Within r2SCAN meta-GGA, Ba2F3Ir2N3 (Fmm2, No. 42) is found to have a theoretical band gap of 0.00 eV.
AlGa2P3 (P3m1, No. 156) was studied in GW (G₀W₀@PBE), where its theoretical band gap equals 2.23 eV.